Calculated properties

HISS predicts that C on Si's site near the interface of SiO2 on 4H-SiC(11-20) (2.3 Å into the 4H-SiC from interface 1, at a site bonded to 4 C) (remark: one site in one model; shallow levels aren't counted) has a stable charge with the Fermi level at the VBM of 4H-SiC of 1 e and a stable charge with the Fermi level at the CBM of 4H-SiC of 0.00 e.